Calculated properties

Sn2PdZr6 (P31m, No. 157), neutral Sn self-interstitial (Sn(i)), cell size N_atoms = 27 by rev-vdW-DF2 → average DOS within approximately ±0.4 eV of the Fermi level 0.842 states/eV per atom
Nb2Zr3Ge3 (P63/mcm, No. 193), Ge-site Ga (Ga(Ge)), 1/12 substitution by r2SCAN → average DOS within approximately ±0.4 eV of the Fermi level 0.533 states/eV per atom
Ga5Co (I4/mcm, No. 140), Ga-site Al (Al(Ga)) (2-fold site), 1/20 substitution by r2SCAN+rVV10+SOC → average DOS within approximately ±0.4 eV of the Fermi level 0.331 states/eV per atom
In4Cu15 (P4/mmm, No. 123), Cu-site Pt (Pt(Cu)) (site 2 of 6), 6.67% Pt doping by HSE06 → average DOS within approximately ±0.4 eV of the Fermi level 0.245 states/eV per atom
TaSi2 (P3212, No. 153), Ta-site Fe (Fe(Ta)), 1/9 substitution by HISS → average DOS within approximately ±0.4 eV of the Fermi level 0.196 states/eV per atom
VWCr2 (P4/mmm), Bi substituting for W, 1 in 8 by PBEsol → average DOS within approximately ±0.4 eV of the Fermi level 0.749 states/eV per atom
Zr3TiTa6Si8 (P1) by r2SCAN+SOC → average DOS within approximately ±0.4 eV of the Fermi level 0.350 states/eV per atom
GaNi3Pt4 (C2/m, No. 12), neutral vacant Ga site (Va(Ga)), cell size N_atoms = 32 by r2SCAN → average DOS within approximately ±0.4 eV of the Fermi level 0.842 states/eV per atom, spin polarization near the Fermi level -53.62 %, net μ_spin per cell 14.22 μ_B, largest single-site spin moment (m_max) 0.977 μ_B
Cu2Te (C2/m, No. 12), neutral vacant Cu site (Va(Cu)) (11-fold site), cell size N_atoms = 24 by r2SCAN+D3(BJ)+SOC → average DOS within approximately ±0.4 eV of the Fermi level 0.255 states/eV per atom
Cu5Rh (Cmmm, No. 65), neutral antisite Rh on the Cu sublattice (Rh(Cu)) (site 3 of 3), cell size N_atoms = 36 by r2SCAN+SOC → average DOS within approximately ±0.4 eV of the Fermi level 0.590 states/eV per atom
Pb2Pd6Sc (P-62m, No. 189) by r2SCAN → average DOS within approximately ±0.4 eV of the Fermi level 0.306 states/eV per atom, Voigt–Reuss–Hill shear modulus 32.84 GPa, Young's modulus E in the Hill approximation 90.26 GPa, elastic stiffness coefficient c11 184.5 GPa, elastic stiffness coefficient c12 109.2 GPa, elastic stiffness coefficient c13 95.01 GPa
RhAg2Cl6 (R-3, No. 148), neutral vacant Ag site (Va(Ag)), cell size N_atoms = 36 by r2SCAN+D3(BJ) → average DOS within approximately ±0.4 eV of the Fermi level 0.720 states/eV per atom
B2 TiRu (Pm-3m), As substituting for Ru, 1 in 16 by HSE06 → average DOS within approximately ±0.4 eV of the Fermi level 0.299 states/eV per atom
TaB2 (P-3m1, No. 164), Ta-site Ga (Ga(Ta)), 1/18 substitution by PBEsol → average DOS within approximately ±0.4 eV of the Fermi level 0.318 states/eV per atom
NiPtCo4Fe6 (P4mm, No. 99), Co-site Al (Al(Co)) (site 3 of 4), 25% Al doping by HSE06 → average DOS within approximately ±0.4 eV of the Fermi level 0.301 states/eV per atom, spin polarization near the Fermi level -29.67 %, net μ_spin per cell 25.93 μ_B, largest single-site spin moment (m_max) 3.527 μ_B
Pt5AlSn (P4/mmm), neutral H interstitial, 28-atom cell by PBEsol → average DOS within approximately ±0.4 eV of the Fermi level 0.409 states/eV per atom